formula, symmetry, functional, remark, highest-frequency Γ mode without LO–TO splitting [cm-1]
CoGa2Al6, P-62m, MACE-MPA-0 (machine-learned potential), without LO-TO splitting, 298
Cs3KRb2O6, Imm2, SevenNet-l3i5 (machine-learned potential), without LO-TO splitting, 767
CdCr2TiO6, R3, DFT (r2SCAN), without LO-TO splitting, 667
SnTi3S8, R-3m, GFN1-xTB (tight binding), doubtful: it relaxed to a cell whose proportions differ from the given one's by over 8%; without LO-TO splitting, 357
AgIn6Bi, P4/mmm, DFT (PBEsol), without LO-TO splitting, 115
Co3Ni2Si5, P4/mmm, DFT (PBEsol), without LO-TO splitting, 374
SrSc2HfO6, R-3, MACE-MPA-0+D3(BJ) (machine-learned potential), without LO-TO splitting, 698
NiCu6, R-3, DFT (PBEsol), without LO-TO splitting, 253